Computed values

Task: estimate the PET-MAD-S 1.6 (machine-learned potential) result for the (010) PbSnSTe surface (#11) (8.6 Å slab).
Answer: surface energy 0.20 J/m2

Q: What does DFT-r2SCAN give for the (11-20) CaCu2Al surface (#160) (6.3 Å slab)?
A: The surface energy is 1.17 J/m2.